Calculated properties

reidite (ZrSiO4) in I41/a, neutral Si-on-Zr antisite, 24-atom cell, from the pure elements | LAK (remark: doubtful: it includes the strain energy of another functional's geometry) | formation enthalpy: 7.04 eV
2H-tungsten diselenide, neutral missing selenium atom, 24-atom cell, Se-rich | r2SCAN+rVV10 (remark: doubtful: it includes the strain energy of another functional's geometry) | formation enthalpy: 3.17 eV
W3MoSe8 (tungsten molybdenum selenide) in No. 25, neutral missing tungsten atom (site 3 of 3), 24-atom cell, from the pure elements | DFT (LDA) (remark: doubtful: it includes the strain energy of another functional's geometry) | formation enthalpy: 5.03 eV
bismuth oxytelluride in No. 139, neutral native tellurium interstitial, 25-atom cell, from the pure elements | MACE-MPA-0 (machine-learned potential) | formation enthalpy: 3.08 eV
CdHg2Zn3Te6 in P3m1, neutral Hg vacancy (site 1 of 2), 36-atom cell, from the pure elements | MACE-MPA-0 (machine-learned potential) | formation enthalpy: 0.58 eV
In5PAs4 in No. 8, neutral interstitial copper, 30-atom cell, from the pure elements | DFT-r2SCAN (remark: doubtful: the cell, or its vacuum, may be too small for this result) | formation enthalpy: 1.74 eV
Cu2InScO4 (copper indium scandium oxide) in No. 164, neutral missing oxygen atom (site 1 of 2), 32-atom cell, from the pure elements | SevenNet-0 (machine-learned potential) | formation enthalpy: 4.21 eV
In2MnFeO6 in P-6m2, neutral O interstitial, 30-atom cell, from the pure elements | DFT-r2SCAN (remark: not the ground state; doubtful: it includes the strain energy of another functional's geometry) | formation enthalpy: 0.27 eV